First-principles data

ZrCrH8 (I-4) / DFT-r2SCAN / formation energy from the elements -0.1 eV per atom
YbClF (P4/nmm) / PBE0 / formation energy from the elements -3.3 eV per atom
IrBe2 (I4/mmm) / DFT-r2SCAN / formation energy from the elements -0.6 eV per atom
PbB26O40 (C2) / DFT-HSE06 / formation energy from the elements -2.4 eV per atom